r2SCAN+U+rVV10 run on Cr1 O3 Pb1 [R3c] finished: magnetization M = 0.42 μB/atom
DFT-r2SCAN run on Ca1 Fe2 O10 Zn7 [Cm] finished: magnetization M = 0.00 μB/atom
DFT-PBEsol run on Ge1 Rh1 Ti6 [F4_132] finished: magnetization M = 0.00 μB/atom
r2SCAN+D4 run on Br1 I1 Zr1 [Pmma] finished: magnetization M = 0.00 μB/atom